First-principles data

crystal, space group, case, method, remark, result
Ca2Nb3O8, C2/m, -, r²SCAN+SOC, -, D(E) averaged from about 0.4 eV below to about 0.4 eV above E_F 0.279 states/eV per atom
Ba2MgAg3Sn4, P-4m2, "neutral nitrogen in an interstitial position, supercell of 30 atoms", GGA-PBEsol, -, D(E) averaged from about 0.4 eV below to about 0.4 eV above E_F 0.423 states/eV per atom
Sc3Ti5N8, R-3m, "O substituting for N (next to 3 Sc and 3 Ti), 12.5% O", MS0, -, D(E) averaged from about 0.4 eV below to about 0.4 eV above E_F 0.364 states/eV per atom
W2TiMoS8, Pmm2, -, rVV10, -, D(E) averaged from about 0.4 eV below to about 0.4 eV above E_F 0.305 states/eV per atom
NbPt12Al3, P4/mmm, "neutral aluminum vacancy (site 1 of 2), supercell of 32 atoms", r²SCAN, -, D(E) averaged from about 0.4 eV below to about 0.4 eV above E_F 0.543 states/eV per atom
Ba2HfTaO6, Fm-3m, -, OFR2, doubtful, D(E) averaged from about 0.4 eV below to about 0.4 eV above E_F 0.191 states/eV per atom
Nb4InGaB2, P-6m2, "mercury dopant on a gallium site, 1/4 substitution", GGA-PBEsol, -, D(E) averaged from about 0.4 eV below to about 0.4 eV above E_F 0.364 states/eV per atom
MgAu5As, P4/mmm, -, HSE, -, D(E) averaged from about 0.4 eV below to about 0.4 eV above E_F 0.327 states/eV per atom
NbMoNi2Al4, P-4m2, "neutral aluminum vacancy (next to 4 Al, 4 Nb and 4 Ni), supercell of 32 atoms", HSE, -, D(E) averaged from about 0.4 eV below to about 0.4 eV above E_F 0.571 states/eV per atom
Pd4Ni4Pt, I4/mmm, -, HISS, -, D(E) averaged from about 0.4 eV below to about 0.4 eV above E_F 0.397 states/eV per atom; spin polarization around the Fermi energy -43.12 %; highest spin magnetic moment among all atomic sites 1.022 Bohr magnetons; mixing enthalpy with respect to I4/mmm Pd4Ni5 and I4/mmm Pd4Pt5 -27.29 meV atom⁻¹
Sr3Zn3Al, P-1, "neutral zinc vacancy (next to 2 Zn), supercell of 28 atoms", r²SCAN, -, D(E) averaged from about 0.4 eV below to about 0.4 eV above E_F 0.662 states/eV per atom
SnZnCrSe4, Imma, "gallium dopant on a tin site, 1/4 substitution", GGA-PBEsol, -, D(E) averaged from about 0.4 eV below to about 0.4 eV above E_F 0.257 states/eV per atom; spin polarization around the Fermi energy 9.44 %; total magnetization of the cell 10.28 Bohr magnetons; highest spin magnetic moment among all atomic sites 2.659 Bohr magnetons